Calculated properties

Crystal; Space group; System; Theory; Remark; Result
amorphous In-Ga-Zn oxide (In:Ga:Zn = 2:1:2); -; Zn atom (bonded to 4 O at 1.96 to 2.04 Å), defect-free, quenched sample 3; LAK on r²SCAN geometries; "such values missed their lab check; a learned potential made the glass"; QCC C_Q for Zn-67 11.0 MHz
amorphous InGaZnO4 of low density (5.24 g/cm³); -; "O atom (bonded to 2 Ga and 1 Zn; 3.63 Å from the defect) at an O vacancy (charge +2; the missing O was bonded to 1 In and 2 Zn; nearest metals Zn at 2.2 Å, In at 2.4 Å, Zn at 3.0 Å, Ga at 3.1 Å and Ga at 3.2 Å)"; DFT-r2SCAN; "not checked against measurements; a learned potential made the glass; without the cell's charged background, about 0.2 eV higher per unit of positive charge; with the core hole its sign may differ"; "initial-state O 1s core-level shift (CLS) from the mean O binding energy in the defect-free film 1.10 eV; O 1s BE shift (initial state only, same atom, defective minus pristine) 0.66 eV"
XeF2 adsorbed on hydroxylated α-Al2O3(0001), with 15.3 bridging OH per nm²; -; coverage 0.73 per nm², intact; ωB97M-V//r²SCAN+rVV10; not checked against measurements; ΔE_ads (negative means binding) -0.56 eV
reaction Ru(EtCp)(dmpd)* + O* → Ru(dmpd)* + cyclo[C(CH2CH3)(O)CHCHCHCH]* on Ru(0001) precovered with 5.0 O per nm²; -; 1.59 nm² cell, dmpd: 2,4-dimethylpentadienyl; harmonic transition-state theory on RPBE//rev-vdW-DF2; "a lower path, on which other bonds change too, may exist; DFT didn't follow the whole path; may be too fast, as any rise to the separated fragments isn't counted"; "log10 of the site-normalized forward rate constant in s⁻¹ at unit coverages, 200 °C -7.2; log10 of the site-normalized forward rate constant in s⁻¹ at unit coverages, 300 °C -3.6; log10 of the site-normalized forward rate constant in s⁻¹ at unit coverages, 400 °C -1.2"
H2O uptake by the [VO2Cl2]⁻ anion in aqueous solution yielding the [VO2Cl2(OH)]²⁻ dianion and H⁺; -; -; ωB97M-V/SMD//B3LYP-D4 with no outer waters and a literature proton hydration energy; "this method missed its lab check; the method's mean absolute error on like measurements is 4.1 log units"; "dissociation constant (pKa, 25 °C) 10.6; ΔG°_rxn(25 °C) 60.6 kJ/mol"
ZrN; Fm-3m; free-standing 1.37 nm thick (100) film, 6 atomic layers; DFT-r2SCAN; -; DOS at EF 0.266 states/(eV atom)
bare Mo(110) surface; -; bis(diethylamino)silane adsorbed, 1.12 nm² surface unit cell; r²SCAN+rVV10; crowded by its periodic images; "nearest-neighbor distance from the molecule's Si to surface Mo 2.53 Å; nearest-neighbor distance from the molecule's H to surface Mo 1.82 Å; nearest-neighbor distance from the molecule's N to surface Mo 2.37 Å; percentage elongation of the most stretched Si-H bond of the adsorbate 13 %; net Bader charge of the adsorbed molecule -0.65 e"
alpha-quartz silicon dioxide; -; C incorporated on the O sublattice (C_O), charge 0, spin 1, about C1 symmetry, nucleus: Si with 3 O at 1.61 to 1.62 Å and 1 C at 1.79 Å, 1.79 Å from the atom with the most spin, the lower in isotropic coupling's size of 2 such; r²SCAN on HSE06 geometries; the isotropic part lacks core polarization; "Fermi-contact hyperfine coupling a for silicon-29 33.3 MHz; ²⁹Si dipolar hyperfine coupling T (A∥ = a_iso + 2T) 1.88 MHz"
gas-phase oxidative addition of NH3 to CuCl to form CuH(NH2)Cl; -; -; transition-state theory with Eckart tunneling on ωB97M-V//ωB97X-D3(BJ); "this method missed its lab check on rates; needs a change of spin, so may be far slower; may be far slower at low pressure; the pair may be trapped as a complex; a path in another spin may be far faster"; "log_10(reactive collisions/total collisions) at 100 °C for the triplet path in the high-P limit -40.9; log_10(reactive collisions/total collisions) at 200 °C for the triplet path in the high-P limit -33.0; log_10(reactive collisions/total collisions) at 300 °C for the triplet path in the high-P limit -27.8; log_10(reactive collisions/total collisions) at 400 °C for the triplet path in the high-P limit -24.0"
Ge; Fd-3m; ordered alloy with Sn on 1 of 8 Ge sites, neutral Ge7Sn cell of symmetry P-43m, in tension along [111], other stresses relaxed; DFT-r2SCAN; -; "shortest Ge–Ge bond length at peak stress among bonds present in the unstrained crystal 2.51 Å; largest separation of initially neighboring germanium atoms at the highest stress reached 2.90 Å; minimum Ge–Sn distance at maximum stress among atoms that are neighbors in the unstrained crystal 2.66 Å; length of the longest original Ge–Sn bond at the stress maximum 2.90 Å"
InP; F-43m; under a constant hydrostatic pressure of 4 GPa, in tension along [111], other stresses relaxed, stress and strain counted from the hydrostatic state; DFT-r2SCAN; past the first instability in r2SCAN; "minimum In–P distance at maximum stress among atoms that are neighbors in the unstrained crystal 2.55 Å; length of the longest original In–P bond at the stress maximum 2.92 Å"
amorphous InGaZnO_x (In/Ga/Zn molar ratio 3/1/1); -; "O atom (bonded to 4 In; 3.93 Å from the defect) at an O vacancy (charge +2; the missing O was bonded to 1 In and 2 Ga; nearest metals Ga at 2.0 Å, In at 2.1 Å, Ga at 2.3 Å, Zn at 2.7 Å and In at 3.4 Å)"; DFT-r2SCAN; "not checked against measurements; a learned potential made the glass; without the cell's charged background, about 0.2 eV higher per unit of positive charge; with the core hole its sign may differ"; "initial-state O 1s core-level shift (CLS) from the mean O binding energy in the defect-free film 0.18 eV; O 1s BE shift (initial state only, same atom, defective minus pristine) 0.02 eV"
entrance-channel complex of the gas-phase MoF6 + Al(CH3)2Cl → MoClF5 + Al(CH3)2F exchange reaction; -; in the singlet electronic state; ωB97X-D3(BJ); -; "S − S(separated reactants) at 298 K and 1 bar -138.0 J/(mol K); Hirshfeld fragment charge (first reactant) 0.21 e"
bare Si0.5Ge0.5(100), with buckled dimers (p(2×2)); -; recoil ejection of Si from the surface, kick 50° from the outward normal at a random open azimuth to the Si atom, which has 3 Si-Ge bonds to the surface and lies 0.88 Å below the highest atom, 1.22 nm² cell at 0 K, one trajectory after a recoil of 7.029 eV; r²SCAN molecular dynamics; -; "F_restoring on Si at t = 115.31 fs 0.30 eV/Å; F_restoring on Si at t = 148.07 fs 0.22 eV/Å"
t-Hf0.5Zr0.5O2:Sm (P42/nmc) with 12.5% Sm on the cation sublattice and 3.12% charge-compensating V_O on the O sublattice; -; zero pressure, one Hf14Zr14Sm4O62 SQS; HSE06 on r²SCAN+rVV10 geometries; "not checked against measurements; the tetragonal cell is distorted, and is tetragonal only on average; nearer to cubic than to tetragonal; 4f levels left out"; calculated bandgap (counting any defect levels) 5.6 eV
organosilicate glass (SiCOH) with two methyl groups to three Si (modelled as Si27C18O45H54); -; reaction Si-CH3 + HF → Si-F + CH4 of one molecule with one Si-CH3 bond, at one 1.84 Å bond picked for a low product, with the attacked Si bonded to 3 O and 1 C, and the leaving C to 3 H and 1 Si at angles of 107°, 112° and 113° to the bond; r²SCAN+rVV10; "barely checked against measurements; the glass is a bond-switching model; probably about 0.2 eV too low, to judge by coupled cluster on molecules"; "transition state energy ETS (referenced to the free gas and pristine glass) 1.37 eV; ΔE‡ relative to the molecule's lowest minimum beside the bond 1.66 eV"
CH2CH* dissociation to CH2* + CH* on β-Mo2N(001) (Mo/N termination); -; -; RPBE//rev-vdW-DF2; not checked against measurements; ΔrE for separately adsorbed species -0.52 eV
pair of neutral As and Se atoms in vacuum; -; lowest-energy electronic solution found, vs. two non-interacting atoms; scalar-relativistic PBE0; not checked against measurements; "pair interaction energy at an interatomic distance of 0.6 Å 1012.8 eV; pair interaction energy at an interatomic distance of 0.7 Å 567.4 eV; pair interaction energy at an interatomic distance of 0.8 Å 325.6 eV; pair interaction energy at an interatomic distance of 0.9 Å 197.2 eV; pair interaction energy at an interatomic distance of 1 Å 124.4 eV; pair interaction energy at an interatomic distance of 1.1 Å 80.04 eV"
4H-SiC(0001), with one H on each top Si atom, after replacing 12.2 H per nm² by F; -; reaction H(surface) + HF(g) → F(surface) + H2(g), 0.98 nm² cell; HSE06//r²SCAN+rVV10; "r2SCAN+rVV10 missed its lab check on metals; a rebuilt layer, which a real surface needn't reach; on the hexagonally stacked one of this polytype's two terraces"; "avg. reaction energy, zero to current coverage -1.11 eV; average ΔE of reaction over the coverage range from 9.2 per nm² to the present coverage -1.04 eV"
polar o-ZrO2 with 6.25% of the cations replaced by Al and 1.56% of the O sites left vacant as compensation; -; (001) film, +2% biaxial strain, one Zr30Al2O63 SQS; r²SCAN+rVV10; "not checked against measurements; the polar phase is strongly distorted"; "a-axis lattice constant 5.362 Å; b-axis lattice constant 5.145 Å; unit-cell parameter c 5.012 Å"
amorphous In-Ga-Zn oxide (In:Ga:Zn = 5:1:3); -; "H atom (neighbours Zn at 1.63 Å (which has 3 O), Zn at 1.66 Å (3 O); nearest O at 2.49 and 2.58 Å) at interstitial H (charge -1; as H on metal; nearest metals Zn at 1.6 Å, Zn at 1.7 Å, Zn at 2.9 Å, In at 2.9 Å and Ga at 3.0 Å)"; DFT-r2SCAN; "such values missed their lab check, which had only other elements; a learned potential made the glass; usually not the lowest form at this charge"; "²H QCC (C_Q) 0.090 MHz; asymmetry ηQ of the quadrupole coupling tensor 0.11"
the gas-phase dissociation AuCl(NH3) → Au(NH3) + Cl; -; -; CCSD(T)//ωB97X-D3(BJ); not checked against measurements; D_0 4.36 eV
reaction of adsorbed SiI with adsorbed H to form adsorbed HI and adsorbed Si on Ni-terminated δ-Ni2Si(100) (unit cell with b < a < c); -; -; r²SCAN+rVV10//rev-vdW-DF2; "the same calculation in rev-vdW-DF2 missed its lab check; a bond is so stretched that an adsorbate may be little more than its pieces; a lower path, on which other bonds change too, may exist"; reaction barrier referenced to the separately adsorbed reactants 1.40 eV
RuAl; Pm-3m; N trapped at a vacancy of Al, N next to 1 Al and 4 Ru, one Ru atom moved from its own site to a site of Al; DFT-r2SCAN; -; "lowest of the three local vibrational mode energies of N (host atoms fixed) 57 meV; N vibrational energy ħω (middle of three modes, frozen host lattice) 65 meV; energy of the highest of the three local vibrational modes of N in a frozen host lattice 108 meV"
H/Si(100)-(2×1) with H-Si-Si-H dimers; -; "etch step (*Si)2(*SiH)CF + HF(g) → (*Si)(*SiH)CHF + *SiF (HF breaking the C-Si back bond; C in place of the reacting Si atom), 1.18 nm² supercell"; HSE06-D3(BJ)//r²SCAN+rVV10; its k-points omit Γ, so the gap may be too wide; "calculated electronic gap of the starting thin slab model, counting surface states 2.06 eV; position of the slab's highest filled level prior to reaction, with the vacuum level set to zero -5.70 eV; LUMO level of the slab before the etch step (E_vac = 0) -3.64 eV; calculated gap between the highest occupied and lowest unoccupied levels of the thin slab at the TS, including surface states 2.09 eV; calculated band gap of the thin slab with adsorbed products, including surface states 2.27 eV"
C2/m β-Ga2O3 as a free-standing (100) film of 6 cation layers; -; Miller indices referred to a 12.2 × 3.0 × 5.8 Å cell, 2×1 surface cell, 1 NH3 adsorbed per 35 Å² cell on each surface; r²SCAN+rVV10; not checked against measurements; "cation layer 1–2 spacing change vs. bulk (layer 1 at surface, avg. of both sides) 0.0 %; cation layer 2–3 spacing change vs. bulk (layer 1 at surface, avg. of both sides) -0.9 %; cation layer 3–4 spacing change vs. bulk (layer 1 at surface, avg. of both sides) -0.1 %"
gas-phase reaction ScCl2(OtBu) → ScCl2 + OtBu; -; -; a collision-limit estimate on ωB97M(2)//PBE0-D3(BJ); not checked against measurements; "upper bound on log10(k∞/s⁻¹) at 200 °C -37.4; upper bound on log10(k∞/s⁻¹) at 300 °C -27.6; upper bound on log10(k∞/s⁻¹) at 400 °C -20.7"
gas-phase reaction Ru(EtCp)(dmpd) + H2 → Ru(dmpd)H + EtCpH; -; dmpd: 2,4-dimethylpentadienyl; r²SCAN-D4//PBE0-D3(BJ); not checked against measurements; reaction enthalpy at 298 K 286.7 kJ/mol
acid-hydrolytic rupture of the Si–N linkage of Si(NH2)2(OH)-NHSiH3 (a molecular model of silicon nitride) by H3O⁺ in aqueous media; -; no further explicit waters, etchant at 1 mol/L, associative path; DLPNO-CCSD(T)/CBS//B3LYP-D4 plus ωB97M-V/SMD solvation; "this method missed its lab check; with so few waters the separated reactants lie too high, so the etchant seems too reactive"; free energy of the product complex with respect to the isolated reactants at 25 °C -107.7 kJ/mol
Mo5Si3 (pentamolybdenum trisilicide); I4/mcm, #140; randomly distributed Mo vacancies, Mo-site fraction 10%, overall site fraction 6.2/100; DFT-PBEsol; -; "shortest Si–Si distance 2.33 Å; smallest separation between any silicon atom and its nearest molybdenum neighbour 2.44 Å; shortest Mo–Mo distance 2.39 Å"
the second transition state in the aqueous cleavage of the Si-O bond of Si(OH)3-OSi(OH)3 (a cluster model of SiO2) by F⁻; -; "6 further explicit waters, etchant at 1 mol/L, associative path; at this point: Si-O breaks"; B3LYP-D4/C-PCM; -; "Si–O distance to the leaving group 2.361 Å; abs(ν_imag) 88 1/cm"
Ti_Zr at the 180° domain wall on (010) in polar orthorhombic ZrO2 (space group Pca2_1); -; tetragonal order retained and polar layers in registry across the DW, defect charge 0, site (0, 0, 0) of the nonpolar reference cell, 1 defect/54 Å² of DW; r²SCAN on r²SCAN+rVV10 geometries; not checked against measurements; "energy of attraction between the defect and the domain wall (negative if they repel) 0.189 eV; magnitude of the energy change of the defect from one domain to the other 0.002 eV"